- amorphous In-Zn mixed oxide with a molar In-to-Zn ratio of 1:1, In atom (bonded to 6 O at 2.15 to 2.39 Å), pristine structure from quench run 1: r2SCAN with semicore states (remark: such values missed their lab check, which had only other elements; a learned potential made the glass) quadrupole coupling constant C_Q of ¹¹⁵In 161 MHz
- amorphous form of InGaZnO4, Ga atom (bonded to 5 O; 3.88 Å from the defect) at an O vacancy (charge 0; the missing O was bonded to 3 In and 1 Zn; nearest metals In at 1.3 Å, In at 2.1 Å, Zn at 2.2 Å, In at 2.9 Å and Ga at 3.0 Å): DFT (r2SCAN) (remark: not checked against measurements; a learned potential made the glass; with the core hole its sign may differ) initial-state Ga 1s core-level binding energy shift relative to the Ga average in the defect-free film 0.16 eV, ΔE_B(Ga 1s, initial state) with respect to the same site in the defect-free cell 0.04 eV
- V_O near the a-Al2O3/bixbyite-In2O3(001) interface, 1.1 Å into the amorphous Al2O3 from interface 2, total charge 0, reaction: the O vacancy + H2 → 2 H on its cations: DFT (r2SCAN) (remark: one path at one site in one model; an end point may not be fully relaxed; may include a change elsewhere in the stack; more than one step, with one saddle converged; only H's modes are counted; not checked against measurements) forward-barrier shift from zero-point motion with hydrogen -0.013 eV, zero-point energy contribution to the forward reaction barrier for deuterium -0.009 eV, ΔZPE‡_rev (H) 0.007 eV, ΔZPE of the reverse barrier with deuterium 0.005 eV, zero-point energy correction to the reaction energy, with hydrogen -0.020 eV, ZPE(final state) − ZPE(initial state), D isotope -0.014 eV
- bare Si(100), with buckled dimers (p(2×2)), one impact of a neutral 50 eV Ar atom, incident at 55° from the normal, on a line that passes 0.80 Å from Si at the top and 1.31 Å from Si 1.4 Å below the top, slab at 0 K, depths below the host's highest atom, negative above it: r2SCAN molecular dynamics (remark: one trajectory, not a mean) PE gain (t = 154.4 fs) 15.33 eV